Sc(CN2)F (Pmmm, no. 47) | r²SCAN, on the structure from HSE06, of the electrons alone, at long wavelengths | refractive index in r2SCAN 1.897 | birefringence in r2SCAN 0.736
BeAs2 (I4_122, no. 98) | r²SCAN, on the structure from r²SCAN+rVV10, of the electrons alone, at long wavelengths | refractive index in r2SCAN 3.910 | birefringence in r2SCAN 0.280